formula; case; functional; remark; result
gaseous dicarbonyl(cyclopentadienyl)(ethyl)ruthenium (RuCpEt(CO)2); C atom (bonded to 2 H, C and Ru), free molecule; PBEsol ΔSCF on r²SCAN+rVV10 geometries; its lab check passed, but lacked some of these elements; "core-level C 1s binding energy (from the vacuum level, calibrated to one measured line) 289.60 eV; core-level C 1s binding-energy shift (relative to C bonded to 4 H in gaseous CH4) -1.24 eV"
Mo(110), with half a layer of O in threefold hollows (2×1); C atom (bonded to 2 H, C and S) of intact adsorbed HexSH, coverage 0.89 per nm²; PBEsol ΔSCF on r²SCAN+rVV10 geometries; "its lab check passed, but had no case like this; at best metastable, as a reacted form is lower"; core-level C 1s binding energy (from the Fermi level, calibrated to one measured line) 285.15 eV
clean c-TaN(100) with a distorted structure; "C atom (bonded to H and 2 C, and to Ta of the surface; C-C 1.49 Å, C-surface Ta 2.32 Å) of intact adsorbed pyridine, at a coverage of 0.65/nm²"; r²SCAN ΔSCF on r²SCAN+rVV10 geometries; "its lab check passed, but had no case like this; the thin slab distorts; the surface is metastable, as it has a lower form; the slab is probably too thin, so it may be 0.4 eV off"; core-level C 1s binding energy (from the Fermi level, calibrated to one measured line) 284.28 eV
bare α-Al₂O₃ (0001) substrate; "C atom (bonded to H and 2 C; C-C 1.40 to 1.41 Å; one of 2 alike) of intact adsorbed ZrCp(NMe2)3, at a coverage of 0.73/nm²"; r²SCAN ΔSCF on r²SCAN+rVV10 geometries; "its lab check passed, but had no case like this; partly dissociated, with a bond stretched by over 18%; at best metastable, as a reacted form is lower"; core-level C 1s binding energy (from the vacuum level of the adsorbate-free surface, calibrated to one measured line) 289.46 eV
β-Si₃N₄(0001) slab terminated by 6.0 NH₂ and 6.0 NH per square nanometer of surface; "C atom (in C9H21O3Ti; bonded to H, O and 2 C; one of 3 alike) of the adsorbed product of the step N-H* + Ti(OiPr)4 → N-Ti(OiPr)3* + iPrOH, at a coverage of 0.67/nm²"; r²SCAN ΔSCF on r²SCAN+rVV10 geometries; "its lab check passed, but had no case like this; the product may have lower forms"; core-level C 1s binding energy (from the vacuum level of the adsorbate-free surface, calibrated to one measured line) 290.79 eV
Ru(0001) (clean surface); C atom (bonded to H, 2 C and Ru, and to 2 Ru of the surface) of intact adsorbed (benzene)(1,3-cyclohexadiene)ruthenium, at a coverage of 0.99/nm²; PBEsol ΔSCF on r²SCAN+rVV10 geometries; "its lab check passed, but had no case like this; partly dissociated, with a bond stretched by over 18%; at best metastable, as a reacted form is lower"; core-level C 1s binding energy (from the Fermi level, calibrated to one measured line) 284.83 eV
bare, unpassivated (100) TiN; "C atom (bonded to F and 2 C; one of 2 alike) of intact adsorbed hexafluorobutadiene, at a coverage of 0.86/nm²"; r²SCAN ΔSCF on r²SCAN+rVV10 geometries; "its lab check passed, but had no case like this; partly dissociated, with a bond stretched by over 18%; at best metastable, as a reacted form is lower"; core-level C 1s binding energy (from the Fermi level, calibrated to one measured line) 286.52 eV
SiO₂ (amorphous, Si-CH₃ coverage 4.1 nm⁻²); "C atom (in a molecule with no bond to the surface; bonded to O and 2 C; one of 2 alike) of intact adsorbed hexafluoroacetylacetone (enol), at a coverage of 0.69/nm²"; HSE06 ΔSCF on r²SCAN+rVV10 geometries; "its lab check passed, but had no case like this; one small patch, and a learned potential made the glass; at best metastable, as a reacted form is lower"; core-level C 1s binding energy (from the vacuum level of the adsorbate-free surface, calibrated to one measured line) 293.36 eV
bare Si(100), with buckled dimers (p(2×2)); "C atom (in C2F3O2; bonded to 2 O and C, and to Si of the surface) of reacted CF3COOH (split into C2F3O2 (on Si) and H (on Si)), coverage 0.85 per nm²"; PBEsol ΔSCF on r²SCAN+rVV10 geometries; other products may be lower; core-level C 1s binding energy (from the vacuum level of the adsorbate-free surface, calibrated to one measured line) 292.06 eV
bare monoclinic HfO2(-111); "C atom (bonded to 3 H and N; C-N 1.48 Å) of intact adsorbed SiMe3(NMe2), coverage 0.76 per nm²"; r²SCAN ΔSCF on r²SCAN+rVV10 geometries; its lab check passed, but had no case like this; core-level C 1s binding energy (from the vacuum level of the adsorbate-free surface, calibrated to one measured line) 291.03 eV
Cu(111) (clean surface); "C atom (bonded to H, C and N; 3.0 Å above the adsorbate-free surface's top heavy atom) of intact adsorbed imidazole, at a coverage of 1.14/nm²"; RPBE ΔSCF on r²SCAN+rVV10 geometries; "its lab check passed, but had no case like this; the hole is probably overscreened in this small cell"; core-level C 1s binding energy (from the Fermi level, calibrated to one measured line) 285.75 eV
gaseous acetylene (C2H2); "C atom (bonded to H and C; one of 2 alike), free molecule"; RPBE ΔSCF on r²SCAN+rVV10 geometries; -; "core-level C 1s binding energy (from the vacuum level, calibrated to one measured line) 291.30 eV; core-level C 1s binding-energy shift (relative to C bonded to 4 H in gaseous CH4) 0.46 eV"
bare, unpassivated (001) surface of the C54 polymorph of TiSi₂; "C atom (bonded to 3 H and N; one of 2 alike) of intact adsorbed SiMe3(NMe2), at a coverage of 0.64/nm²"; PBEsol ΔSCF on r²SCAN+rVV10 geometries; "its lab check passed, but had no case like this; the thin slab distorts; the surface is metastable, as it has a lower form; a bond of the surface opens"; core-level C 1s binding energy (from the Fermi level, calibrated to one measured line) 286.14 eV
gaseous cyclopentadiene (CpH); C atom (bonded to 2 H and 2 C), free molecule; RPBE ΔSCF on r²SCAN+rVV10 geometries; -; "core-level C 1s binding energy (from the vacuum level, calibrated to one measured line) 290.90 eV; core-level C 1s binding-energy shift (relative to C bonded to 4 H in gaseous CH4) 0.06 eV"
W(110) (clean surface); "C atom (bonded to H and 2 C, and to 2 W of the surface; one of 2 alike) of intact adsorbed pyrrole, at a coverage of 0.88/nm²"; RPBE ΔSCF on r²SCAN+rVV10 geometries; its lab check passed, but had no case like this; core-level C 1s binding energy (from the Fermi level, calibrated to one measured line) 284.37 eV
bare, unpassivated (110) RuAl; "C atom (bonded to H, 2 C and Ru; one of 3 alike) of intact adsorbed (2,4-dimethylpentadienyl)(ethylcyclopentadienyl)ruthenium, at a coverage of 1.00/nm²"; PBEsol ΔSCF on r²SCAN+rVV10 geometries; "its lab check passed, but had no case like this; partly dissociated, with a bond stretched by over 18%"; core-level C 1s binding energy (from the Fermi level, calibrated to one measured line) 284.21 eV
bare NiAl(110); C atom (bonded to 3 H and C) of intact adsorbed acetic acid, coverage 1.08 per nm²; RPBE ΔSCF on r²SCAN+rVV10 geometries; "its lab check passed, but had no case like this; at best metastable, as a reacted form is lower; the hole is probably overscreened in this small cell; a charge-transfer final state, so the main line may lie higher"; core-level C 1s binding energy (from the Fermi level, calibrated to one measured line) 286.36 eV